Q: What does r²SCAN give for a BaCuBSe₃(100) slab (space group C2/m, #12) (t_film = 15.4 Å)?
A: The E_surf is 0.4 J m⁻².

Q: What does GGA-PBEsol give for a Co substitutional on Fe (14-fold site) in Fe₃GaAl₂ (space group P4/mmm, #123) (substitution level 1/12)?
A: The lattice parameter a is 2.850 Å, the unit cell dimension c is 8.514 Å, the average distance from the dopant site to its 14 nearest neighbors is 2.626 Å and the relative change in mean atomic volume is -0.230 %.